- Ge3Si3N8 (R-3m): revPBE mean electron effective mass 0.34 m_e
- monoclinic MoSeTe (No. 12): GLLB-SC mean electron effective mass 0.58 m_e
- β-InSe (No. 194), sheet, number of layers: 1: DFT (LDA) mean electron effective mass 0.17 m_e
- cubic Mg$_3$P$_2$ (No. 224): DFT-PBEsol mean electron effective mass 0.30 m_e